HSE predicts that Pt(Nb) in 211 MAX phase Nb₂AlC (1 of 16 replaced) has an average DOS within approximately ±0.4 eV of the Fermi level of 0.291 states/eV per atom.
GGA-PBEsol predicts that Zn(Co) in ZrIrCo₄ in F4̄3m (1 of 16 replaced) has an average DOS within approximately ±0.4 eV of the Fermi level of 1.244 states/eV per atom, a spin polarization P close to the Fermi level of -53.42 %, a net magnetic moment of the simulation cell (spin only) of 21.44 μB and a largest local magnetic moment (spin contribution) of 1.472 μB.
r2SCAN+SOC gives Ir₂CoGa₄ in R3̄m an average DOS within approximately ±0.4 eV of the Fermi level of 0.523 states/eV per atom.
r2SCAN+SOC predicts that Ge substituting for Al (next to 12 Sc) in Sc5Al3 in C2/m (1 in 12) has an average DOS within approximately ±0.4 eV of the Fermi level of 0.935 states/eV per atom.
r2SCAN+D3(BJ) predicts that VSn₂PtSe₈ in P2/m has an average DOS within approximately ±0.4 eV of the Fermi level of 0.416 states/eV per atom, a spin polarization P close to the Fermi level of 38.37 % and a largest local magnetic moment (spin contribution) of 1.666 μB.
GGA-PBEsol predicts that a neutral C vacancy (next to 1 Cr and 5 Ta) in Ta5CrC6 in P-1 (36-atom cell) has an average DOS within approximately ±0.4 eV of the Fermi level of 0.369 states/eV per atom, a spin polarization P close to the Fermi level of 8.44 %, a net magnetic moment of the simulation cell (spin only) of 4.614 μB and a largest local magnetic moment (spin contribution) of 1.703 μB.
HSE gives Li substituting for Pd in Y2Pd2In in P4/mbm (1 in 12) an average DOS within approximately ±0.4 eV of the Fermi level of 0.448 states/eV per atom.
HSE12s gives Na substituting for Zr in Co2ZrSi2 in I4/mmm (1 in 5) an average DOS within approximately ±0.4 eV of the Fermi level of 0.267 states/eV per atom.
LDA predicts that Br(Se) in Se in Pm3̄m (1 of 32 replaced) has an average DOS within approximately ±0.4 eV of the Fermi level of 0.507 states/eV per atom.
HSE predicts that Ba₂CuGa₇ in Cmm2 (remark: doubtful) has an average DOS within approximately ±0.4 eV of the Fermi level of 0.295 states/eV per atom.
HSE predicts that MnAl6 in Cmcm has an average DOS within approximately ±0.4 eV of the Fermi level of 0.212 states/eV per atom.
r2SCAN+D3(BJ) gives V(C)× in Sc₄GeCBi in P2₁/m (cell size N_atoms = 28) an average DOS within approximately ±0.4 eV of the Fermi level of 0.697 states/eV per atom.
HSE predicts that Ru₃P₂ in P3̄m1 has an average DOS within approximately ±0.4 eV of the Fermi level of 0.354 states/eV per atom.
r2SCAN-L predicts that Zr₂B in R3m has an average DOS within approximately ±0.4 eV of the Fermi level of 0.802 states/eV per atom.
HSE03 predicts that Cu(Ir) (next to 4 Ir and 4 Ni) in La₂Ir₅Ni₅ in Pmmm (1 of 10 replaced) has an average DOS within approximately ±0.4 eV of the Fermi level of 0.622 states/eV per atom.
optB88-vdW gives C14 Laves phase Na2Ba in P63/mmc an average DOS within approximately ±0.4 eV of the Fermi level of 0.795 states/eV per atom.
r2SCAN+rVV10 gives Si(Nb) in delta′-NbN (1 of 18 replaced) an average DOS within approximately ±0.4 eV of the Fermi level of 0.235 states/eV per atom.
HSE gives V(Al)× in Cu₄Al₃ in R3̄ (cell size N_atoms = 28) an average DOS within approximately ±0.4 eV of the Fermi level of 0.164 states/eV per atom.
HSE predicts that Au substituting for Cu in YCu2Zn3 in P6/mmm (1 in 12) has an average DOS within approximately ±0.4 eV of the Fermi level of 0.390 states/eV per atom.
optB86b-vdW predicts that Zr(La) (site 1 of 2) in La₃Ru in Pnma (8.33% Zr-doped) has an average DOS within approximately ±0.4 eV of the Fermi level of 1.199 states/eV per atom.
GGA-PBEsol gives B substituting for C in Ge3SiC in C2/m (1 in 6) an average DOS within approximately ±0.4 eV of the Fermi level of 0.127 states/eV per atom.
optB88-vdW gives V(Pt)× (site 4 of 4) in ZrTi₂Pt₉ in P4/mmm (cell size N_atoms = 24) (remark: doubtful: the average over energy may be far from the value at the Fermi level itself, and can even change the other way) an average DOS within approximately ±0.4 eV of the Fermi level of 0.604 states/eV per atom.
GGA-PBEsol predicts that ScIrRuAs₂ in F222 has an average DOS within approximately ±0.4 eV of the Fermi level of 0.464 states/eV per atom and a mixing energy relative to ScRu₂As₂ and ScIr₂As₂ in the I4/mmm structure of -18.93 meV per atom.
MS2 gives Ti₂Al₃ in Fmmm an average DOS within approximately ±0.4 eV of the Fermi level of 0.658 states/eV per atom.
HSE12 gives V(Mn)× in Ta₂Mn in I4/mmm (cell size N_atoms = 27) an average DOS within approximately ±0.4 eV of the Fermi level of 0.316 states/eV per atom.
HSE predicts that V(Nb)× (site 2 of 2) in TiNb₂WAl₁₂ in Cmm2 (cell size N_atoms = 48) has an average DOS within approximately ±0.4 eV of the Fermi level of 0.170 states/eV per atom.
GAM gives ordered SrMg₀.₅Zn₀.₅ in R3m (remark: doubtful: it relaxed to a cell whose proportions differ from the given one's by over 8%) an average DOS within approximately ±0.4 eV of the Fermi level of 0.966 states/eV per atom.
LDA predicts that CoNi₃Si₈ in Fmmm has an average DOS within approximately ±0.4 eV of the Fermi level of 0.192 states/eV per atom.
r2SCAN+SOC gives Mg₂Rh in P6̄2m an average DOS within approximately ±0.4 eV of the Fermi level of 0.327 states/eV per atom.
optB88-vdW gives Nᵢ× in SrMg₆Al₂ in P4/mmm (cell size N_atoms = 72) an average DOS within approximately ±0.4 eV of the Fermi level of 0.453 states/eV per atom.
GGA-PBEsol gives TiTaW₂ in F4̄3m an average DOS within approximately ±0.4 eV of the Fermi level of 1.081 states/eV per atom.
HSE predicts that V(Al)× (2-fold site) in BaPd₂Al₉ in P6/mmm (cell size N_atoms = 24) has an average DOS within approximately ±0.4 eV of the Fermi level of 0.194 states/eV per atom.